crystal	case	method	remark	result
amorphous InGaZnO4 of low density (5.53 g/cm³)	O atom (bonded to 2 Ga and 1 Zn; to 1 In, 2 Ga and 1 Zn without the defect; 2.96 Å from the defect) at interstitial H (charge -1; as a hydroxyl; nearest metals Zn at 2.4 Å, Zn at 2.5 Å, Zn at 2.6 Å, In at 3.3 Å and Ga at 3.4 Å)	r²SCAN	not checked against measurements; a learned potential made the glass; it may ionize in a larger cell; metals trap two of the electrons, and in HSE06 such forms are almost never as stable as charge +1; includes a lasting rearrangement of the glass; without the cell's charged background, about 0.2 eV higher per unit of positive charge; with the core hole its sign may differ	initial-state O 1s binding-energy shift (relative to its element's mean in the defect-free film) -0.25 eV; initial-state O 1s binding-energy shift (relative to the same atom without the defect) -1.00 eV
amorphous indium gallium zinc oxide with an atomic ratio of In:Ga:Zn = 1:1:4	Zn atom (bonded to 4 O and 1 H; to 4 O without the defect; 1.98 Å from the defect) at interstitial H (charge -1; as H on metal; nearest metals Zn at 1.6 Å, Zn at 2.0 Å, Zn at 2.5 Å, Zn at 2.7 Å and Zn at 3.1 Å)	r²SCAN	not checked against measurements; a learned potential made the glass; usually not the lowest form at this charge; without the cell's charged background, about 0.2 eV higher per unit of positive charge; with the core hole its sign may differ	initial-state Zn 1s binding-energy shift (relative to its element's mean in the defect-free film) 0.04 eV; initial-state Zn 1s binding-energy shift (relative to the same atom without the defect) -0.18 eV
slab model of the orthorhombic Pca21 HfO2 (010) surface (free-standing, 6 cation layers)	polar axis c, with 4 H2O taken up on each face per 26 Å² cell	r2SCAN on r2SCAN+rVV10 geometries	the same calculation in r2SCAN+rVV10 missed its lab check	surface energy (mean of both faces, relative to the crystal and free H2O at 0 K) -0.95 J/m²; energy change from the bare film (per H2O taken up, negative if favorable) -1.243 eV
the gas-phase oxidative addition CoCp(CO) + Si2H6 → Co(SiH3)2Cp(CO)	-	ωB97M-V//ωB97X-D3(BJ)	this method missed its lab check on transition metals' reaction enthalpies	reaction enthalpy at 298 K -110.2 kJ/mol; Gibbs energy of reaction at 100 °C and 1 bar -38.5 kJ/mol; Gibbs energy of reaction at 200 °C and 1 bar -19.1 kJ/mol; Gibbs energy of reaction at 300 °C and 1 bar 0.1 kJ/mol; Gibbs energy of reaction at 400 °C and 1 bar 19.2 kJ/mol
Zn and Nb co-doped wurtzite GaN (25% and 12.5% of cation sites, respectively)	stress-free, one quasi-random Ga30Zn12Nb6N48 cell	r2SCAN+rVV10	-	density 6.017 g/cm³; effective polar phonon frequency (perpendicular to c) 511 cm-1; effective polar phonon frequency (along c) 469 cm-1
wurtzite AlN	substitutional iridium on the aluminum site, charge +2	GGA-PBEsol	from a small supercell, whose images affect the defect strongly	on-site force constant of Ir (softest direction) 15.8 eV/Å²; on-site force constant of Ir (intermediate direction) 33.1 eV/Å²; on-site force constant of Ir (stiffest direction) 33.1 eV/Å²
a single W adatom on bare MgO(100)	unreacted with the surface	rev-vdW-DF2	the same calculation in r2SCAN+rVV10 missed its lab check	binding energy against the free atom (positive if bound) 1.67 eV
AlH(CH3)2Br(a) → AlH(CH3)Br(a) + CH3(a) at the Al-terminated Al3Ti(110) surface	-	harmonic transition-state theory on RPBE//rev-vdW-DF2	the saddle is mainly another motion than the bond's breaking	log10 of the forward rate constant in s⁻¹ (200 °C) 10.1; log10 of the forward rate constant in s⁻¹ (300 °C) 10.6; log10 of the forward rate constant in s⁻¹ (400 °C) 10.9; log10 of the backward rate constant in s⁻¹ (300 °C, per site at unit coverages) 6.7